Compound; Space group; System; Functional; Calculated smallest valence-to-conduction band gap at the same k-point [eV]
SnGeO₄; C2/m; -; hybrid DFT (HSE06); 4.232
barium gallium tin arsenide (Ba₂GaSnAs); P2₁/m; -; hybrid DFT (HSE06); 0.599
SnHfSe3; P21/m; -; hybrid DFT (HSE06); 0.557
strontium gold arsenide (SrAuAs); I4₁md; (110)-oriented surface, 7.7 Å thin film; HSE03; 0.788